DFT results

| formula | theory | remark | result |
|---|---|---|---|
| amorphous Si76B24 oxynitride with 50% N | r2SCAN+rVV10 | a learned potential made the glass | harmonic heat capacity at 100 K 0.208 J/g·K; harmonic heat capacity at 150 K 0.363 J/g·K; harmonic heat capacity at 200 K 0.503 J/g·K; harmonic heat capacity at 250 K 0.627 J/g·K; harmonic heat capacity at 300 K 0.733 J/g·K; harmonic heat capacity at 400 K 0.898 J/g·K |
| amorphous 80ZnO–20WO3 (mol%) | r2SCAN+rVV10 | a learned potential made the glass | harmonic heat capacity at 500 K 0.483 J/g·K; harmonic heat capacity at 600 K 0.498 J/g·K |
| amorphous 89.5TiO2–5.3La2O3–5.3ZrO2 (mol%) | r2SCAN+rVV10 | a learned potential made the glass | harmonic heat capacity at 500 K 0.720 J/g·K; harmonic heat capacity at 600 K 0.747 J/g·K |
| amorphous 45ZrO2–36HfO2–19MgO (mol%) | r2SCAN+rVV10 | a learned potential made the glass | harmonic heat capacity at 500 K 0.451 J/g·K; harmonic heat capacity at 600 K 0.466 J/g·K |